Simulation summary

With HSE06, we obtain for a Si–F defect pair ($\mathrm{Si_{Ga}}$–$\mathrm{F_{i}}$) in ZnGaInO$_{4}$ (P2/m, no. 10) (no cation disorder, net spin moment per supercell 2 μB in charge state +2 and 1 μB in charge state +1) (remark: the same atoms are lower as another defect; the pair isn't bound at some charges; such values missed their lab check) a 1D effective phonon energy ħΩ, charge +2, +2/+1 CCD of 25 meV, a relaxation energy in charge state +1, from the equilibrium geometry of charge state +2 of 1.31 eV, a Huang-Rhys parameter for charge state +1, from the relaxed geometry of charge state +2 of 39, a 1D effective phonon energy ħΩ, charge +1, +2/+1 CCD of 30 meV and a photoluminescence linewidth at 0 K for recombination of a conduction-band electron with the defect in charge state +2 of 0.51 eV.
With PBEsol on HSE06 geometries, we obtain for Cd incorporated on the Ga sublattice in β-Ga$_{2}$O$_{3}$ (C2/m, no. 12) (charge +1, spin 1, on the Ga site with 6 O at a mean 2.00 Å, about Cs symmetry, nucleus: O with 3 Ga at 1.89 to 2.13 Å and 1 Cd at 2.13 Å, 2.99 Å from the atom with the most spin) a ¹⁷O hyperfine coupling (A$_{xx}$ + A$_{yy}$ + A$_{zz}$)/3 of -9.64 MHz, an anisotropic part b of the ¹⁷O hyperfine interaction (A∥ = a$_{iso}$ + 2b) of -18.1 MHz and a N↑ − N↓ in the atom's Voronoi cell of 0.227 electrons.
With r2SCAN+rVV10 on rev-vdW-DF2 geometries, we obtain for an ordered monolayer of the sulfonic acid C12H26O3S (R-SO3H → RSO3* + H*, R = dodecyl, H* on a surface anion) on clean hexagonal La$_{2}$O$_{3}$(0001) (packing density 3.74 molecules/nm², 2 per supercell) (remark: not checked against measurements; includes a rearrangement of the surface) a grafting energy per molecule from the vapour onto the ungrafted surface (favourable when negative) of -3.98 eV.
With RPBE on rescaled r2SCAN geometries, we obtain for B trapped at a vacancy in Ta (P42/mnm) (the lowest of the inequivalent Ta sites, B next to 10 Ta) (remark: not checked against measurements) an interstitial B–vacancy binding energy without zero-point correction (positive = attractive) of 1.59 eV and an energy released when the vacancy captures an interstitial B atom (positive if exothermic, with r²SCAN zero-point correction) of 1.65 eV.
Calculations on SiCl$_{4}$ adsorbed on Ni-terminated δ-Ni$_{2}$Si(100) (axes b < a < c) precovered with 2.9 PF$_{3}$ per nm² (simulation cell of 1.05 nm² in the surface plane) with rev-vdW-DF2 yield a sum of net atomic Bader charges over the adsorbate of 0.04 e, a work function change upon adsorption, ΔΦ of -0.46 eV and a highest harmonic wavenumber of the adsorbate of 605 cm⁻¹.
With transition-state theory on r2SCAN+rVV10, we obtain for the reaction Si-C + HBr → Si-Br + H-C of one molecule with one Si-C bond in organosilicate glass (SiCOH) with 25% of the bridging O atoms replaced by CH$_{2}$ (Si$_{32}$C$_{16}$O$_{48}$H$_{32}$ supercell) (for one representative 1.85 Å Si–C bond, attacked Si coordinated by 2 O and 2 C, leaving C by 2 H and 2 Si, at 109°, 109° and 110° to the breaking bond) (remark: not checked against measurements; the glass is a bond-switching model; may be several orders of magnitude too high; no tunnelling or back reaction) a log10(k/s⁻¹) at 25 °C, with the molecule already next to the bond of -7.7 and a log10 of the reaction rate per bond in s⁻¹ at 25 °C, in equilibrium with the gas at 1 bar of -20.4.
With G0W0@ωB97X-D3(BJ)//ωB97X-D3(BJ), we obtain for gaseous Hf(MeCp)2(OMe) (name: methoxobis(methylcyclopentadienyl)hafnium) (remark: not checked against measurements) an ionisation energy of occupied level 25, counted from the highest, degenerate levels grouped of 29.3 eV, an ionisation energy of occupied level 26, counted from the highest, degenerate levels grouped of 38.4 eV and an ionisation energy of occupied level 27, counted from the highest, degenerate levels grouped of 39.0 eV.
With harmonic transition-state theory on optB88-vdW//rev-vdW-DF2, we obtain for the reaction Si2H6* → 2 SiH3* on Si-terminated NbSi2(10-12) precovered with 5.2 I per nm² (1.53 nm² cell) (remark: the same calculation in rev-vdW-DF2 missed its lab check on clean surfaces' barriers; the layer rearranges into a higher form than its reference, and a lower one may exist; an adsorbed state may be short-lived; no saddle, and the path may rise further) a lg(k$_{rev}$/s⁻¹) at 300 °C, site-normalised, unit coverages of -9.7.